Computed values

r²SCAN+rVV10 run on vacancy-compensated Ga-doped Hf0.5Zr0.5O2 (monoclinic, P21/c) with 12.5% Ga on cation sites and 3.12% vacancies on O sites, polar-phase (001) in-plane lattice, ε∥ = +2%, this phase in its lowest-energy epitaxial orientation, single quasirandom Hf14Zr14Ga4O62 supercell finished: effective CN of Ga = 4.9, mean bond length at Ga sites = 1.954 Å, effective CN of Hf = 6.5, mean bond length at Hf sites = 2.120 Å, effective CN of Zr = 6.3, mean bond length at Zr sites = 2.125 Å
GGA-PBEsol run on wurtzite GaN with Sc on 25% of the cation sites, (0001) film at +1% biaxial strain, one quasi-random Ga36Sc12N48 cell (remark: not checked against measurements) finished: k_t² = 9.9 %
ωB97M-V//ωB97X-D3(BJ) run on the gas-phase dissociation BF2Br⁻ → BF2 + Br⁻ (remark: not checked against measurements; the ion is at best metastable) finished: D(0 K) = 1.15 eV
r²SCAN run on amorphous Ga2O3, O atom (bonded to 3 Ga at 1.86 to 1.92 Å) (the higher in coupling of 2 such), defect-free, quenched sample 3 (remark: such values missed their lab check; a learned potential made the glass) finished: ¹⁷O NMR quadrupolar coupling parameter C_Q = 5.21 MHz, asymmetry parameter η of the electric field gradient tensor = 0.38
r²SCAN+rVV10 run on a-Si2N2O (NH2: 1.7 nm⁻², OH: 3.4 nm⁻², NH: 3.4 nm⁻²), reaction O-H* + Si2H6 → O-SiH2(SiH3)* + H2, surface cell area 1.18 nm² (remark: its edge-sharing tetrahedra may be unusually reactive; one patch of a glass that a learned potential made; the slab has a lower form) finished: newly formed Si-O bond length in the product = 1.64 Å
r²SCAN run on IGZO (space group P2/m, monoclinic), nearest-neighbor Li(Zn)–N(O) pair, ordered cation distribution, stable (not metastable) configuration for each charge state (remark: the supercell may bias an open shell's anisotropy; not checked against measurements) finished: lowest principal elastic dipole moment at charge +3 and EF = Ev (positive sign: defect expands the lattice) = 8.2 eV, intermediate principal component of the defect elastic dipole in charge state +3, Fermi energy at the valence-band maximum, positive for a defect that expands the host = 12.7 eV, largest principal value of the elastic dipole tensor in charge state +3 with the Fermi level at the VBM (positive for lattice expansion) = 23.8 eV
r²SCAN+rVV10//rev-vdW-DF2 run on surface reaction TaF5* + AlH2* ⟶ TaF4* + AlH2F* on the Al-terminated Al3Ta(110) slab (remark: this method puts whole depositions too far uphill) finished: reaction energy with each species adsorbed separately = -0.73 eV
scalar-relativistic r²SCAN run on two-atom system of uncharged S and In in free space, unrestricted formalism, lowest electronic state obtained finished: ⟨S²⟩(R = 0.7 Å) = 0.75, ⟨S²⟩(R = 0.8 Å) = 0.75, ⟨S²⟩(R = 0.9 Å) = 0.75, ⟨S²⟩(R = 1 Å) = 0.76, ⟨S²⟩(R = 1.1 Å) = 0.76, ⟨S²⟩(R = 1.2 Å) = 0.76
r²SCAN+rVV10 run on layered hexagonal AlN doped with 50 cat% Ga, held flat, unstressed, disorder represented by a single Al24Ga24N48 quasirandom cell finished: a-axis lattice parameter = 3.295 Å, unit-cell dimension along the c axis = 4.415 Å
CCSD(T)//ωB97X-D3(BJ) run on dissociative attachment of an electron to an isolated SnH2(thf) molecule to give SnH(thf) and an atomic hydrogen anion, thf: tetrahydrofuran (remark: not checked against measurements) finished: 0 K thermochemical threshold energy = 2.05 eV
binary-encounter-Bethe (BEB) theory on Hartree-Fock orbitals with an ωB97M-V threshold run on gaseous Hf(NEt2)2, name: bis(diethylamido)hafnium (remark: not checked against measurements; Hartree-Fock's electronic state may differ from DFT's) finished: 8 eV total electron ionisation (EI) cross-section = 1.35 Å², 10 eV total electron ionisation (EI) cross-section = 2.65 Å², 12 eV total electron ionisation (EI) cross-section = 4.06 Å², 15 eV total electron ionisation (EI) cross-section = 6.79 Å², 20 eV total electron ionisation (EI) cross-section = 13.2 Å², 30 eV total electron ionisation (EI) cross-section = 22.5 Å²
r²SCAN run on amorphous In-Zn-O with In:Zn = 2:1, O atom (bonded to 2 In and 2 Zn; 2.98 Å from the defect) at an O vacancy holding two H (charge 0; as two H on metals; the missing O was bonded to 2 In and 2 Zn; nearest metals In at 2.1 Å, Zn at 2.2 Å, Zn at 2.3 Å, In at 2.3 Å and Zn at 3.3 Å) (remark: not checked against measurements; a learned potential made the glass; with the core hole its sign may differ) finished: initial-state oxygen 1s core-electron binding energy minus its mean value in the film without defects = 0.06 eV, O 1s binding energy shift in the initial-state approximation, relative to the same atom without the defect = 0.09 eV